{"compound": "K4Bi2Si2O7(CO3)2", "space_group": "R-3m", "method": "HSE06", "calculated VBM–CBM gap [eV]": 5.12}
{"compound": "V2W3O14", "space_group": "Pmmn", "method": "DD-r2SCANH with spin-orbit coupling", "calculated VBM–CBM gap [eV]": 2.58}
{"compound": "LiCuAl2S4", "space_group": "P21", "method": "HSE06", "calculated VBM–CBM gap [eV]": 3.79}
{"compound": "Ga5Al3GeO14", "space_group": "P1", "method": "DD-r2SCANH with spin-orbit coupling", "calculated VBM–CBM gap [eV]": 6.64}
{"compound": "LaNi2In2", "space_group": "C2/m", "method": "PBEsol", "calculated VBM–CBM gap [eV]": 0.00}
{"compound": "SrGd3YSi3O13", "space_group": "P63", "method": "HSE06", "calculated VBM–CBM gap [eV]": 6.44}
{"compound": "Na2GaF5", "space_group": "Cmcm", "method": "DD-r2SCANH with spin-orbit coupling", "calculated VBM–CBM gap [eV]": 12.66}
{"compound": "BaSc2Hf4Se12", "space_group": "P-31m", "method": "r2SCAN+rVV10", "calculated VBM–CBM gap [eV]": 1.19}
{"compound": "TlO(NO3)", "space_group": "Aem2", "method": "HSE06", "calculated VBM–CBM gap [eV]": 1.36}
{"compound": "Lu2SeS2", "space_group": "Immm", "method": "HSE06", "calculated VBM–CBM gap [eV]": 2.59}
{"compound": "NaTeOF5", "space_group": "P4/n", "method": "HSE06", "calculated VBM–CBM gap [eV]": 5.35}
{"compound": "Mn9Pt2B8", "space_group": "Pbam", "method": "r2SCAN", "calculated VBM–CBM gap [eV]": 0.00}
{"compound": "In2SiO5", "space_group": "Pnnm", "method": "HSE06", "calculated VBM–CBM gap [eV]": 3.84}
{"compound": "ScMn2", "space_group": "Cmcm", "method": "r2SCAN", "calculated VBM–CBM gap [eV]": 0.00}
{"compound": "PrIrTe", "space_group": "F-43m", "method": "HSE06", "remark": "4f levels left out", "calculated VBM–CBM gap [eV]": 0.32}
{"compound": "alpha-GeSe", "method": "G0W0 with spin-orbit coupling", "calculated VBM–CBM gap [eV]": 0.45, "measured": "band gap = 1.16 eV (orthorhombic)"}